First-principles data

r2SCAN ΔSCF on r2SCAN+rVV10 geometries run on am-InGaZnO4 with a surface OH concentration of 6.9 per nm², N atom (in C10H31N5Ta; bonded to 2 C and Ta; one of 3 alike) of reacted Ta(NMe2)5 (turned into C10H31N5Ta (with H from the slab, on Ga and O)), adsorbate coverage of 0.86 per nm² (remark: not checked against measurements; one small patch, and a learned potential made the glass; the surface is metastable, as it has a lower form; other products may be lower) finished: nitrogen 1s core-level binding-energy shift relative to N bonded to 2 C and Ta in gaseous Ta[N(CH3)2]5, mean of 5 atoms of this kind = 0.06 eV, initial-state contribution to the N 1s core-level binding-energy shift relative to N bonded to 2 C and Ta in gaseous Ta(NMe2)5, averaged over 5 such atoms = 0.97 eV, final-state contribution to the N 1s core-level shift vs. N bonded to 2 C and Ta in gas-phase Ta(NMe2)5, averaged over 5 such atoms = -0.91 eV
r2SCAN+rVV10 run on polar orthorhombic (Pca21) HfO2 with Ce on 6.25% of the cation sites, Hf30Ce2O64 SQS (one configuration), (001) film strained biaxially by +1%, collective polarization reversal with role reversal of polar and spacer layers finished: mean anion shift relative to the cation sublattice = 0.541 angstrom, effective anion charge averaged over the switching path = -1.90 e
PBE0-D3(BJ)/SMD//B3LYP-D4 with 12 explicit outer waters run on dissociation equilibrium [Y(HSO4)(H2O)8]²⁺ ⇄ H⁺ + [Y(SO4)(H2O)7]⁺ + H2O in aqueous medium, ligand, in any protonation state: sulfate (remark: the same calculation in ωB97M-V/SMD missed its lab check; the method's mean absolute error on like measurements is 2.2 log units) finished: −log₁₀ Ka (T = 25 °C) = -7.6
optB88-vdW//rev-vdW-DF2 run on the reaction Si2H6* → 2 SiH3* on Mo(110) precovered with 7.1 F per nm², 1.12 nm² cell (remark: the same calculation in rev-vdW-DF2 missed its lab check on clean surfaces' barriers; the layer rearranges into a higher form than its reference, and a lower one may exist; an adsorbed state may be short-lived; no saddle, and the path may rise further) finished: energy at the proposed path's maximum minus that of the non-interacting adsorbed products = 0.01 eV
ωB97X-D3(BJ) run on an intermediate of the gas-phase ligand exchange Ni(dmap)2 + AlH3 → NiH(dmap) + AlH2(dmap), singlet, with both the old and the new bonds, off the path; dmap: 1-dimethylamino-2-propoxide (remark: spin-contaminated) finished: molar entropy at 298 K and 1 bar referenced to the isolated reactants = -163.5 J/(mol K), length of the additional Ni-Al bond between the two reactants = 2.77 angstrom, Mayer bond order of the extra nickel–aluminum bond connecting the two reactant fragments = 0.23, total Hirshfeld charge of the reactant 1 fragment = 0.15 e
r2SCAN+rVV10 run on hydroxylated (-111) face of monoclinic-phase ZrO2 bearing 4.5 bridging OH groups per square nanometer, surface O atom (bonded to 2 Zr, and to Zr of the adsorbate; 0.3 Å below the adsorbate-free surface's top heavy atom) beside the adsorbed product of the step O-H* + O-Zr(C5H5)(NMe2)2* → (O)2Zr(C5H5)(NMe2)* + HNMe2 (earlier: ZrCp(NMe2)3 binds at O-H and loses NMe2 as HNMe2), adsorbate coverage of 0.75 per nm² (remark: the product may have lower forms) finished: O-Zr bond length (min) = 2.11 angstrom, distance from O to its farthest bonded Zr neighbor = 2.25 angstrom, substrate–adsorbate bond distance d(O–Zr) = 2.00 angstrom
LAK on r2SCAN geometries run on amorphous Ga-Zn-O with Ga:Zn = 1:2, O atom (bonded to 1 Ga and 3 Zn; 3.20 Å from the defect) at an O vacancy (charge +2; the missing O was bonded to 1 Ga and 3 Zn; nearest metals Zn at 2.1 Å, Zn at 2.3 Å, Zn at 2.5 Å, Ga at 3.1 Å and Zn at 3.3 Å) (remark: such values missed their lab check; a learned potential made the glass; includes a lasting rearrangement of the glass) finished: nuclear quadrupole coupling constant C_Q of ¹⁷O = 2.33 MHz
r2SCAN run on pristine W(100), one impact of a neutral 25 eV He atom, 0 K slab, normal-incidence trajectory whose line lies 1.63 Å from one W at the top and 1.06 Å from another W 1.5 Å under the top, taken at the projectile's force maximum (remark: not checked against measurements; one trajectory, not a mean) finished: system potential energy measured from that of the unperturbed target and the free projectile = 22.36 eV
transition-state theory on rev-vdW-DF2//r2SCAN+rVV10 run on α-cristobalite SiO2(101) surface with 4.9 single silanol groups/nm², reaction O-SiMe2Cl* + H2O → O-SiMe2(OH)* + HCl (co-reactant's ligand exchange; following O-H* + SiMe2Cl2 → O-SiMe2Cl* + HCl; the grafted Si is bonded to one O of the surface), 1.63 nm² surface cell (remark: r2SCAN+rVV10 missed its lab check on barriers; a higher saddle may lie on the way) finished: log10(r/s⁻¹) per free site from the gas at 1 Torr and 100 °C = -4.7, log10(r/s⁻¹) per free site from the gas at 1 Torr and 200 °C = -3.6, log10(r/s⁻¹) per free site from the gas at 1 Torr and 300 °C = -2.9, log10(r/s⁻¹) per free site from the gas at 1 Torr and 400 °C = -2.3, log10 surface reaction rate constant (s⁻¹, from the adsorbed state, 100 °C) = -2.9, log10 surface reaction rate constant (s⁻¹, from the adsorbed state, 200 °C) = 0.0
rev-vdW-DF2 run on solid Cr(CH2tBu)4 (CH2tBu has SMILES CC(C)(C)[CH2-]), molecular crystal, space group Pbca, 8 formula units per primitive cell, an ordered model of a disordered crystal finished: ρ_calc = 1.018 g cm⁻³, shortest lattice parameter = 14.637 angstrom, middle lattice constant = 16.502 angstrom, largest of the lattice parameters a, b and c = 18.188 angstrom
harmonic transition-state theory on r2SCAN+rVV10//rev-vdW-DF2 run on elementary step Al(dmap)(CH3)* → Al(CH3)* + dmap* on NiAl(100) (Al termination), dmap: 1-dimethylamino-2-propoxide (remark: the same calculation in rev-vdW-DF2 missed its lab check on barriers; the barrier may be far too high, as the path may not begin at the reactant's lowest pose; DFT didn't follow the whole path) finished: log10 k_fwd (s⁻¹) at 200 °C = 6.3, log10 k_fwd (s⁻¹) at 300 °C = 7.5, log10 k_fwd (s⁻¹) at 400 °C = 8.3, log10 of the backward rate constant in site⁻¹ s⁻¹ at 300 °C and unit coverages = 1.8
r2SCAN run on amorphous In-Ga-O with In:Ga = 1:1, In atom (bonded to 5 O at 2.06 to 2.29 Å), quenched, defect-free, sample ID 8 (remark: such values missed their lab check, which had only other elements; a learned potential made the glass) finished: ¹¹⁵In NMR quadrupolar coupling parameter C_Q = -159 MHz, η (EFG) = 0.58
DD-r2SCAN run on sphalerite-type CdTe, Sn(Cd), ground-state structure at each charge state q (remark: not checked against measurements) finished: diagonal component of the isotropic elastic dipole tensor, P11 = P22 = P33 (charge state +2, EF at VBM, positive for lattice expansion) = 4.4 eV
harmonic transition-state theory on r2SCAN+rVV10//rev-vdW-DF2 run on reaction Ir(EtCp)(cod)* + O* → Ir(cyclo[C(CHCH3)CHCHCHCH])(cod)* + OH* on Ir(111), cod: 1,5-cyclooctadiene (remark: the same calculation in rev-vdW-DF2 missed its lab check on barriers; an adsorbate's ring lies on the surface, and has nearly left its metal) finished: log10 of the backward rate constant in site⁻¹ s⁻¹ at 300 °C and unit coverages = -22.7
r2SCAN run on Ti segregated to the coincidence interface between Rh(111) and N-terminated wurtzite AlN(000-1), one solute per 0.75 nm² of interface, lattice-matched at 4:3 surface cells with a 30° twist, mismatch strain of -0.1% and -0.1% taken up by AlN (remark: not checked against measurements; an idealized interface, with no sites tried inside the AlN) finished: ΔE_seg for the most stable segregation site, bulk Rh substitutional reference (negative = attractive) = -0.98 eV
r2SCAN with HSE06 band edges run on cubic diamond (C), Zn(i), using elemental reference phases for the atomic chemical potentials (remark: a lower state may be missing; not checked against measurements) finished: defect formation energy E^f for a mid-gap Fermi level = 18.54 eV, thermodynamically stable charge state at EF = E_VBM + Eg/2 = 0.00 e
r2SCAN run on amorphous Ga-Zn oxide (Ga:Zn = 1:1), O atom (bonded to 2 Ga and 2 Zn; to 2 Ga and 1 Zn without the defect; 3.04 Å from the defect) at an O vacancy (charge 0; the missing O was bonded to 2 Ga and 1 Zn; nearest metals Ga at 1.4 Å, Zn at 1.8 Å, Ga at 2.0 Å, Zn at 3.1 Å and Zn at 3.2 Å) (remark: such values missed their lab check; a learned potential made the glass) finished: nuclear quadrupole coupling constant C_Q of ¹⁷O = 3.32 MHz, η (EFG) = 0.28
PBE0-D3(BJ)/SMD//B3LYP-D4 run on NH3-assisted hydrolysis of the Ge–Si bond in the SiGe cluster model Ge(SiH3)3-SiH3 in aqueous solution, direct reaction in 1 M etchant without forming an adduct, 3 extra explicit solvent waters (remark: this method missed its lab check; the change with temperature is unreliable; ωB97M-V's barriers for Ge and SiGe are far above those from measured etch rates) finished: log10 k (Eyring, per bond, k in s⁻¹, 80 °C, 1 M etchant) = -14.4
HSE06 ΔSCF on r2SCAN+rVV10 geometries run on bare, unpassivated (101) surface of the anatase polymorph of TiO2, C atom (in C8H24N4Ta; bonded to 3 H and N; C-N 1.45 Å; one of 2 alike) of the adsorbed product of the step Ta(NMe2)5 → Ta(NMe2)4* + NMe2*, adsorbate coverage of 0.86 per nm² (remark: its lab check passed, but had no case like this; the product may have lower forms) finished: C 1s binding energy (referenced to the vacuum level of the adsorbate-free surface, calibrated to one measured line) = 291.55 eV
r2SCAN run on amorphous In-Ga oxide (In:Ga = 2:1), In atom (bonded to 5 O; to 6 O without the defect; 3.65 Å from the defect) at an O vacancy holding one H (charge +1; as H on metal; the missing O was bonded to 2 In and 2 Ga; nearest metals Ga at 1.8 Å, Ga at 2.6 Å, In at 2.7 Å, Ga at 3.5 Å and Ga at 3.5 Å) (remark: such values missed their lab check, which had only other elements; a learned potential made the glass; includes a lasting rearrangement of the glass) finished: ¹¹⁵In NMR quadrupolar coupling parameter C_Q = -276 MHz, η (EFG) = 0.19
HSE06 on r2SCAN geometries run on extra Ge atom in H-free amorphous silicon oxycarbide with 9% C, q = +2 e, Fermi level in mid-gap, arithmetic mean over the global-minimum sites of the cells (remark: not checked against measurements; the glass is a bond-switching model) finished: solution energy relative to an isolated Ge atom = -1.22 eV
r2SCAN run on Si at the Cu(111)/Ta-terminated rock-salt TaN(111) coincidence interface, one solute per 0.72 nm² of interface, lattice-matched at 13:9 surface cells with a 13.9° twist, mismatch strain of -2.3% and -2.3% taken up by TaN (remark: not checked against measurements; an idealized interface, with no sites tried inside the TaN; the partner has distorted) finished: ΔE_seg for the most stable segregation site, bulk Cu substitutional reference (negative = attractive) = -0.58 eV
r2SCAN run on O in an interstitial site at the commensurate IrAl(110)/TaN(0001) interface, TaN in the WC-type structure with Ta termination, one solute per 1.14 nm² of interface, lattice-matched at 9:16 surface cells with a 5.9° twist, mismatch strain of -0.4% and -4.2% taken up by TaN (remark: not checked against measurements; an idealized interface, with no sites tried inside the TaN; the host has moments that may be an artifact; the conductor would break within itself first) finished: interstitial-solute segregation energy to the IrAl fracture surface from bulk IrAl (negative for favorable segregation) = -3.68 eV
r2SCAN run on monoclinic Ga2O3, S(O)-H(i) pair, O site with 3 Ga ligands, mean bond length 1.91 Å, net spin moment 1 μB when the charge is +2 and 0 μB when it is +1 (remark: one charge is never the lowest (negative U); the pair isn't bound at some charges; such values missed their lab check) finished: effective vibrational quantum ħΩ at charge +2 along the generalized coordinate Q between charge states +2 and +1 = 25 meV, energy released on relaxing charge state +1 from the equilibrium geometry of charge state +2 to its own = 0.87 eV, S (q = +1, from the q = +2 geometry) = 23, effective vibrational quantum ħΩ at charge +1 along the generalized coordinate Q between charge states +2 and +1 = 29 meV, emission bandwidth at 0 K for electron capture by a center of charge +2 = 0.48 eV